At the DFT-r2SCAN level, Hf on Si's site near Si on Co's site in cobalt disilicide [Fm3̄m, no. 225] shows a distance from the Hf defect atom to the nearest Si site of the perfect lattice of 0.08 Å.